Within PET-OMat-S+D3(BJ) (machine-learned potential), Ti₂Si₅C₇ (space group R3m, no. 160) is found to have a B0 of 196 GPa.

Within EAM (force field), Ti₃Cu (space group Pm-3n, no. 223) is found to have a B0 of 96 GPa.

ScTiP₂ (space group R-3m, no. 166) was studied in MACE-MPA-0 (machine-learned potential), where its B0 equals 122 GPa.

Within HSE, TaNb2Au6 (space group R-3m) is found to have a B0 of 200 GPa.

Within GGA-PBEsol, LiBa₂CuBi₂ (space group P-6m2, no. 187) is found to have a B0 of 36 GPa.

Within PET-OMAD-S (machine-learned potential), ordered Mg₀.₂Cd₀.₄Hg₀.₄S (space group Imm2, no. 44) is found to have a B0 of 58 GPa.

Within GGA-PBEsol, NaAuHPS4 (space group P1) is found to have a B0 of 10 GPa.

RhCu₄ (space group I4/m, no. 87) was studied in HSE, where its B0 equals 152 GPa.

Within PET-OMAD-S+D3(BJ) (machine-learned potential), ordered YSc₀.₅Ga₀.₅N₂ (space group R3m, no. 160) is found to have a B0 of 188 GPa.

Within EAM (force field), Ta5Mo2 (space group I4/mmm) is found to have a B0 of 205 GPa.

Within r²SCAN, Y₃AlN (space group Pm-3m, no. 221) is found to have a B0 of 94 GPa.

Within GGA-PBEsol, In₃Al₂GaSb₆ (space group P31m, no. 157) is found to have a B0 of 47 GPa.

TiAu2Ga (space group P63/mmc) was studied in GGA-PBEsol, where its B0 equals 150 GPa.

Within GAM, Au3ZnAl2 (space group P4/mmm) is found to have a B0 of 108 GPa.

Within GGA-PBEsol, BaCuScSe₃ (space group P2₁/m, no. 11) is found to have a B0 of 52 GPa.

Within r²SCAN, VCrNi₁₀ (space group C2/m, no. 12) (remark: doubtful) is found to have a B0 of 206 GPa.